Calculated properties

Compound & Space group & Case & Theory & Remark & Result \\
\hline
surface step SiH3N(CH3)2* → N(CH3)2* + SiH3* on Si-terminated C54-TiSi2(111) with a preadsorbed F coverage of 13.2 nm⁻² & - & A = 1.36 nm² & harmonic transition-state theory on rev-vdW-DF2 & this method missed its lab check on clean surfaces' barriers; the layer has a lower arrangement that the search missed; the barrier may be too high, as the path starts above the reactants' lowest state; the surface itself rearranges; counts from the reactant's rearranged layer; the top may be too high, as its layer is in a higher form than the reactant's; the search may have missed a lower arrangement of the layer; may include a further rebuilding of the surface; the layer is metastable; any barrier to entering the layer is left out; may be too fast, as any rise to the separated fragments isn't counted & log10 γ (reaction probability per gas-phase collision with the surface, no blocking by the layer, 300 °C) -7.8 \\
HfZrO4 & Pc & Ta_Hf center, polar orthorhombic phase, Hf and Zr in alternate (001) planes, charge 0, spin 1/2, about C1 symmetry, nucleus: Hf with 7 O at 2.03 to 2.27 Å, 3.77 Å from the atom with the most spin & DFT-HSE06 & hardly checked against measurements for such a metal; the isotropic part lacks core polarization & hafnium-177 hyperfine interaction tensor eigenvalue closest to zero 1.68 MHz; intermediate-magnitude principal value of the ¹⁷⁷Hf hyperfine tensor 1.89 MHz; ¹⁷⁷Hf A-tensor eigenvalue of largest magnitude 2.82 MHz \\